Calculated properties

Calculations on TbNbO4 (space group C2/c) with r2SCAN yield a zz component of the Nb electric-field-gradient tensor in its principal axis system of -10.0 ×10²¹ V/m², a η_Q(Nb) of 0.46, a Nb quadrupolar coupling constant C_Q (absolute value) of 77.6 MHz and a highest NQR transition frequency for Nb of 12.7 MHz.